Calculated properties

[r2SCAN] amorphous mixed oxide of indium, gallium and zinc in the atomic proportions 10:1:1, O atom (bonded to 2 In, 1 Ga and 1 Zn; 3.33 Å from the defect) at an O vacancy holding two H (charge +2; as one H on metal and a hydroxyl; the missing O was bonded to 3 In and 1 Ga; nearest metals Ga at 1.8 Å, In at 2.2 Å, In at 2.5 Å, In at 2.8 Å and In at 3.6 Å) (remark: not checked against measurements; a learned potential made the glass; includes a lasting rearrangement of the glass; without the cell's charged background, about 0.2 eV higher per unit of positive charge; with the core hole its sign may differ): O 1s binding energy shift without final-state effects, relative to the O average in the defect-free film = 0.44 eV, initial-state chemical shift of the O 1s XPS binding energy from the same atom's defect-free value = -0.15 eV
[r2SCAN] amorphous mixed oxide of indium, gallium and zinc in the atomic proportions 3:1:2, O atom (bonded to 1 In, 1 Ga and 1 Zn; 3.02 Å from the defect) at an O vacancy holding one H (charge -1; as H on metal; the missing O was bonded to 3 In and 1 Ga; nearest metals In at 2.0 Å, Ga at 2.1 Å, In at 2.2 Å, In at 2.2 Å and Zn at 3.3 Å) (remark: not checked against measurements; a learned potential made the glass; it may ionize in a larger cell; metals trap two of the electrons, and in HSE06 such forms are almost never as stable as charge +1; without the cell's charged background, about 0.2 eV higher per unit of positive charge; with the core hole its sign may differ): O 1s binding energy shift without final-state effects, relative to the O average in the defect-free film = -0.47 eV, initial-state chemical shift of the O 1s XPS binding energy from the same atom's defect-free value = 0.03 eV